Computed values

GdVF6 [Fm-3m] | r²SCAN+U | electron density of states mass 4.1 m_e | effective density of conduction states at 300 K 2.1e+20 per cm³ | distance to the next conduction band of its spin 1.51 eV | distance to the conduction bottom of the other spin 1.16 eV | hole mass 17 m_e | hole density of states mass 15 m_e
(NO2)2(S3O10) [Cc] | r²SCAN+rVV10 | electron density of states mass 34 m_e | effective density of conduction states at 300 K 5e+21 per cm³ | distance to the next conduction band 0.00 eV | hole mass 6.2 m_e | hole density of states mass 10 m_e | effective density of valence states at 300 K 7.9e+20 per cm³
C10H10Br2N2O3 [P-1] | r²SCAN+rVV10 | electron density of states mass 6.7 m_e | effective density of conduction states at 300 K 4.4e+20 per cm³ | distance to the next conduction band 0.14 eV | hole mass 3.4 m_e | hole density of states mass 4.3 m_e | effective density of valence states at 300 K 2.2e+20 per cm³
In2LiKBr8 [I-4m2] | r²SCAN+rVV10 | electron density of states mass 0.43 m_e | effective density of conduction states at 300 K 7.1e+18 per cm³ | distance to the next conduction band 1.01 eV | hole mass 3.7 m_e | hole density of states mass 9.1 m_e | effective density of valence states at 300 K 6.9e+20 per cm³
TcCrPbO6 [P312] | DFT-r2SCAN | electron density of states mass 6.7 m_e | effective density of conduction states at 300 K 4.3e+20 per cm³ | distance to the next conduction band of its spin 0.24 eV | distance to the conduction bottom of the other spin 0.37 eV | hole mass 1.1 m_e | hole density of states mass 1.9 m_e
Tb2LiNaSe4 [Imma] | DFT-r2SCAN | electron density of states mass 0.69 m_e | effective density of conduction states at 300 K 1.4e+19 per cm³ | distance to the next conduction band 0.00 eV | hole mass 1.0 m_e | hole density of states mass 1.8 m_e | effective density of valence states at 300 K 6e+19 per cm³
C16H17NO4S2 [P-1] | r²SCAN+rVV10 | electron density of states mass 2.7 m_e | effective density of conduction states at 300 K 1.1e+20 per cm³ | distance to the next conduction band 0.11 eV | hole mass 10 m_e | hole density of states mass 8.6 m_e | effective density of valence states at 300 K 6.3e+20 per cm³
Co2RbF6 [C2/m] | r²SCAN+U | electron density of states mass 11 m_e | effective density of conduction states at 300 K 9.7e+20 per cm³ | distance to the next conduction band of its spin 0.01 eV | hole mass 8.1 m_e | hole density of states mass 12 m_e | effective density of valence states at 300 K 1e+21 per cm³
CsAu2PSe4 [I222] | r²SCAN+rVV10 | electron density of states mass 1.3 m_e | effective density of conduction states at 300 K 3.8e+19 per cm³ | distance to the next conduction band 0.99 eV | hole mass 0.68 m_e | hole density of states mass 0.83 m_e | effective density of valence states at 300 K 1.9e+19 per cm³
CaTi2O5 [Cmcm] | DFT-r2SCAN | electron density of states mass 3.5 m_e | effective density of conduction states at 300 K 1.7e+20 per cm³ | distance to the next conduction band 0.09 eV | hole mass 2.0 m_e | hole density of states mass 6.1 m_e | effective density of valence states at 300 K 3.8e+20 per cm³
PdNi3Ca3O8 [R-3m] | r²SCAN+U | electron density of states mass 2.1 m_e | effective density of conduction states at 300 K 7.4e+19 per cm³ | distance to the next conduction band of its spin 0.31 eV | hole mass 2.8 m_e | hole density of states mass 5.0 m_e | effective density of valence states at 300 K 2.8e+20 per cm³
HgPb2O2Br2 [C2/m] | r²SCAN+rVV10 | electron density of states mass 0.86 m_e | effective density of conduction states at 300 K 2e+19 per cm³ | distance to the next conduction band 0.71 eV | hole mass 0.99 m_e | hole density of states mass 0.96 m_e | effective density of valence states at 300 K 2.3e+19 per cm³
C6H6ClO2PSn [P-1] | r²SCAN+rVV10 | electron density of states mass 3.6 m_e | effective density of conduction states at 300 K 1.7e+20 per cm³ | distance to the next conduction band 0.18 eV | hole mass 8.5 m_e | hole density of states mass 6.4 m_e | effective density of valence states at 300 K 4.1e+20 per cm³
Mg2Co3CrS8 [R-3m] | DFT-r2SCAN | electron density of states mass 1.8 m_e | effective density of conduction states at 300 K 6.2e+19 per cm³ | distance to the next conduction band of its spin 0.07 eV | hole mass 5.4 m_e | hole density of states mass 11 m_e | effective density of valence states at 300 K 8.7e+20 per cm³
ilmenite-type NbLiO3 | DFT-r2SCAN | electron density of states mass 14 m_e | effective density of conduction states at 300 K 1.4e+21 per cm³ | distance to the next conduction band 0.02 eV | hole mass 2.3 m_e | hole density of states mass 8.1 m_e | effective density of valence states at 300 K 5.7e+20 per cm³
Li4ZnP2O8 [P2_1/c] | DFT-r2SCAN | electron density of states mass 0.63 m_e | effective density of conduction states at 300 K 1.3e+19 per cm³ | distance to the next conduction band 0.99 eV | hole mass 9.2 m_e | hole density of states mass 12 m_e | effective density of valence states at 300 K 1.1e+21 per cm³